formula  system  theory  remark  lower bound on log10 of the ratio of uptake rates, Mo(110) to ZrO₂, at 150 °C  lower bound on log10 of the ratio of uptake rates, Mo(110) to ZrO₂, at 250 °C  lower bound on log10 of the ratio of uptake rates, Mo(110) to ZrO₂, at 350 °C  upper bound on log10 of the uptake-rate ratio, Mo(110) to ZrO₂, at 150 °C  upper bound on log10 of the uptake-rate ratio, Mo(110) to ZrO₂, at 250 °C  upper bound on log10 of the uptake-rate ratio, Mo(110) to ZrO₂, at 350 °C
bare Mo(110) versus hydroxylated monoclinic ZrO2(-111), with 4.5 bridging OH per nm²  initial uptake of bis(ethylbenzene)molybdenum with no inhibitor, precursor at 10 Pa  transition-state theory on r2SCAN+rVV10 (no better than guessing on published processes)  this method missed its lab check on sticking probabilities; first steps on ideal surfaces, not a film's selectivity; the limits are for a further step that takes 1 s or no time; this approach missed its lab check on selectivity; uptake on Mo(110) may be too high; uptake on ZrO2 is rough  8.2  7.7  7.3  12.6  11.5  10.5